Task: estimate the an NMR calculation (GIPAW in r2SCAN-L, calibrated on measured shifts) result for C₂MgO₆Pb (space group R3̄, No. 148).
Answer: average ¹³C NMR chemical shift 165.3 ppm